Computed values

m-ZrO2 (001) slab in vacuum (P21/c, 2 cation layers), 2 O replaced by 2 F apiece on each surface per 27 Å² cell by HSE06 on r2SCAN+rVV10 geometries (remark: not checked against measurements) -> γ_surf (mean of both faces, relative to the crystal and free HF and H2O at 0 K) -1.0 J/m^2, energy measured from bulk monoclinic (P21/c) and reservoirs of free HF and H2O at 0 K -839.6 meV per cation, reaction energy relative to the bare film per O replaced by 2 F, consuming HF and releasing H2O (negative if favorable) -2.261 eV, abs. face-to-face vacuum-level offset 0.00 eV, ionisation potential shift relative to the clean slab (measured from the bulk valence band maximum, averaged over the two faces) 2.62 eV
T-phase (P42/nmc) Hf0.5Zr0.5O2 (112) film with 3 layers of metal ions and vacuum on both sides, uncapped and unpassivated, fixed symmetry, Hf and Zr on alternating atomic planes, hkl referred to a 3.6 × 3.6 × 5.2 Å cell by one-shot HSE06 on r2SCAN+rVV10 orbitals and geometries (remark: not checked against measurements; keeps its phase only while its symmetry is held) -> γ_surf (mean of both faces) 1.8 J/m^2, total energy relative to the bulk m-phase (P21/c) 1463.8 meV per cation
Pca2_1 HfO2 (101) slab in vacuum (4 cation layers), spontaneous polarization along c, positive termination gains 1 F⁻ and negative termination has 1 O swapped for F, both per 36 Å² by PBEsol on r2SCAN+rVV10 geometries (remark: not checked against measurements) -> γ_surf (mean of both faces, relative to the crystal and free HF and H2O at 0 K) 1.0 J/m^2, energy measured from bulk monoclinic (P21/c) and reservoirs of free HF and H2O at 0 K 655.3 meV per cation, parent-crystal ΔE vs. bulk monoclinic (P21/c) 60.0 meV per cation, energy of reaction of HF with the clean slab to give surface charges and H2O, per charge pair (negative if downhill) -3.451 eV, difference in vacuum energy level, positively poled face minus negatively poled face -0.66 eV